DFT results

1. Cu5Si2S7 (space group C2, No. 5): r2SCAN formation energy -0.6 eV per atom
2. Cs2RbCrOF5 (space group Fmm2, No. 42): r2SCAN+U electron density of states mass 3.6 m_e, effective density of conduction states at 300 K 1.7e+20 per cm³, distance to the next conduction band of its spin 1.83 eV, distance to the conduction bottom of the other spin 1.71 eV, hole mass 9.0 m_e, hole density of states mass 6.9 m_e